Simulation summary

aluminum–yttrium alloy (Y content: 0.3%, grain size: 200 nm, boundary type: Σ5(310)) by PBE → energy of the segregated relative to the unsegregated state -1.41 eV
silver–calcium alloy (Ca content: 0.18%, grain size: 80 nm, boundary type: Σ5(310)) by PBE → energy of the segregated relative to the unsegregated state -1.10 eV
Cu with 0.1% Zr, 200 nm grains and Σ5(310) boundaries by PBE → energy of the segregated relative to the unsegregated state -1.80 eV
Cu–0.12% Ta with a grain size of 200 nm and Σ5(100) twist grain boundaries by PBE → energy of the segregated relative to the unsegregated state -0.638 eV
aluminum–yttrium alloy (Y content: 0.09%, grain size: 120 nm, boundary type: Σ5(310)) by PBE → energy of the segregated relative to the unsegregated state -1.41 eV
silver–scandium alloy (Sc content: 0.6%, grain size: 42 nm, boundary type: Σ5(310)) by PBE → energy of the segregated relative to the unsegregated state -0.603 eV
copper–magnesium alloy (Mg content: 0.072%, grain size: 200 nm, boundary type: Σ5(310)) by PBE → energy of the segregated relative to the unsegregated state -0.837 eV
silver–tin alloy (Sn content: 0.14%, grain size: 25 nm, boundary type: Σ5(310)) by PBE → energy of the segregated relative to the unsegregated state -0.257 eV